DFT results

With r2SCAN, we obtain for a neutral Pt vacancy defect (Vac_{Pt}) (next to 12 Pt) in Pt3Cu [C2/m] (36 atoms per supercell) an average displacement of first-nearest-neighbor atoms away from the defect site of -0.065 Å and a maximum change in position of a host atom of 0.077 Å. Calculations on CdHgZn2TeSe3 [Pm] with HSE06 yield a calculated bandgap of 0.79 eV.